Relaxed structures from a DFT study of the aqueous cleavage of the Si-C bond of Si(OH)-CH2 at a corner of the cage Si4(CH2)6, whose other corners bear H (a cluster model of SiC) by acid hydrolysis with H3O⁺; 3 further explicit waters

They can include metastable forms and fragments. Learned potentials proposed many of the starting structures.

The reactants' complex (6 C, 25 H, 5 O and 4 Si atoms, charge +1, singlet), relaxed in B3LYP-D4 in a continuum of water:
40
pbc="F F F"
O 1.505 1.535 0.96
Si 0.959 0.473 -0.249
C 2.181 -0.902 -0.542
Si 1.506 -2.125 -1.807
C 1.175 -1.2 -3.408
Si -0.05 0.2 -3.146
C -1.652 -0.521 -2.48
Si -1.371 -1.438 -0.865
C -0.121 -2.809 -1.161
C -0.643 -0.231 0.384
C 0.658 1.373 -1.852
O 1.273 0.56 3.547
O -2.972 0.114 3.09
O -1.021 1.679 3.748
O -0.52 3.245 1.789
H 2.357 1.977 0.813
H 2.388 -1.429 0.405
H 3.136 -0.486 -0.911
H 2.488 -3.227 -2.028
H 2.123 -0.792 -3.802
H 0.778 -1.901 -4.163
H -0.294 0.933 -4.423
H -2.081 -1.213 -3.227
H -2.385 0.29 -2.322
H -2.653 -1.997 -0.345
H 0.057 -3.358 -0.219
H -0.532 -3.53 -1.89
H -0.471 -0.752 1.342
H -1.362 0.585 0.57
H -0.046 2.207 -1.687
H 1.605 1.802 -2.228
H 1.469 0.85 2.623
H -0.903 2.364 2.987
H 1.269 -0.409 3.518
H -3.308 -0.42 3.829
H -2.692 -0.529 2.418
H -0.138 1.149 3.742
H -1.779 1.045 3.493
H 0.272 2.766 1.445
H -0.205 4.124 2.05

The products' complex (6 C, 25 H, 5 O and 4 Si atoms, charge +1, singlet), relaxed in B3LYP-D4 in a continuum of water:
40
pbc="F F F"
O 3.379 0.696 0.311
Si 1.86 0.216 -0.195
C 1.894 -0.708 -1.794
Si 0.256 -1.545 -2.223
C -0.236 -2.603 -0.75
Si -0.542 -1.544 0.772
C -1.864 -0.247 0.429
Si -2.478 -0.152 -1.345
C -1.061 -0.246 -2.579
C -3.711 -1.523 -1.676
C 1.097 -0.717 1.201
O 3.2 2.524 2.425
O 0.764 3.02 1.814
O -0.873 1.801 3.381
O 0.921 1.603 -0.367
H 4.011 1.016 -0.351
H 2.666 -1.495 -1.713
H 2.197 -0.036 -2.617
H 0.461 -2.401 -3.426
H -1.136 -3.193 -0.993
H 0.576 -3.32 -0.533
H -0.961 -2.4 1.92
H -2.739 -0.427 1.078
H -1.459 0.738 0.713
H -3.184 1.152 -1.533
H -1.5 -0.428 -3.576
H -0.569 0.74 -2.633
H -4.564 -1.456 -0.98
H -4.103 -1.458 -2.705
H 1.806 -1.509 1.502
H 0.968 -0.049 2.07
H 3.332 2.082 3.278
H 3.399 1.843 1.74
H -3.25 -2.516 -1.551
H 0.115 2.534 2.443
H 1.724 2.868 2.161
H -1.651 1.516 2.872
H -0.47 0.974 3.693
H 0.988 2.117 -1.186
H 0.738 2.532 0.924

The products' complex (6 C, 25 H, 5 O and 4 Si atoms, charge +1, singlet), relaxed in B3LYP-D4 in a continuum of water:
40
pbc="F F F"
O 0.535 -2.003 -0.771
Si 0.466 -1.116 0.592
C 2.05 -0.202 0.834
Si 2.063 1.634 0.387
C 0.551 2.425 1.167
Si -1.026 1.714 0.442
C -1.059 2.07 -1.394
Si 0.447 1.548 -2.392
C 2.03 1.949 -1.458
C 0.446 2.38 -4.07
C -1.077 -0.131 0.843
O -1.732 -3.248 -1.44
O -2.313 -3.781 1.196
O 0.331 -2.321 1.874
O -0.43 -1.841 4.126
H -0.067 -0.999 4.453
H 2.284 -0.241 1.914
H 2.867 -0.729 0.312
H 3.313 2.213 0.958
H 0.575 3.515 0.99
H 0.568 2.264 2.259
H -2.224 2.332 1.084
H -1.155 3.167 -1.497
H -1.964 1.63 -1.85
H 0.38 0.076 -2.599
H 2.21 3.033 -1.586
H 2.877 1.433 -1.945
H 1.316 2.063 -4.669
H -0.469 2.131 -4.634
H -1.32 -0.186 1.92
H -1.913 -0.615 0.31
H -0.302 -2.449 -1.084
H -2.404 -2.647 -1.795
H 0.49 3.476 -3.956
H -1.398 -1.736 4.141
H -1.477 -3.499 1.606
H 0.992 -3.036 1.918
H -0.022 -2.075 2.923
H -2.044 -3.479 -0.53
H -2.394 -4.721 1.42

An intermediate (6 C, 25 H, 5 O and 4 Si atoms, charge +1, singlet), relaxed in B3LYP-D4 in a continuum of water:
40
pbc="F F F"
O -0.206 -2.135 1.699
Si -0.175 -1.565 0.189
C -1.486 -0.414 -0.379
Si -0.908 0.558 -1.891
C -0.379 -0.664 -3.213
Si 0.985 -1.813 -2.63
C 2.448 -0.773 -2.062
Si 1.94 0.425 -0.746
C 0.598 1.548 -1.342
C 3.25 1.081 0.377
C 0.383 -2.745 -1.099
O -2.083 2.714 1.589
O -1.244 -0.565 3.528
O 0.233 1.412 2.251
O -3.501 0.625 2.672
H -2.135 -0.194 3.274
H -1.786 0.275 0.426
H -2.364 -1.028 -0.652
H -1.99 1.458 -2.364
H -1.253 -1.263 -3.524
H -0.028 -0.109 -4.101
H 1.389 -2.777 -3.685
H 2.837 -0.184 -2.913
H 3.263 -1.423 -1.7
H 1.132 -0.549 0.277
H 0.319 2.273 -0.56
H 0.999 2.112 -2.204
H 3.934 1.706 -0.223
H 2.819 1.698 1.178
H 1.182 -3.402 -0.717
H -0.483 -3.378 -1.369
H -2.141 2.799 0.626
H -3.077 1.393 2.212
H 3.833 0.258 0.819
H 0.896 1.888 2.772
H -0.619 -1.584 2.433
H -0.16 0.753 2.864
H -1.191 2.322 1.763
H -3.927 0.112 1.968
H -1.306 -0.844 4.454
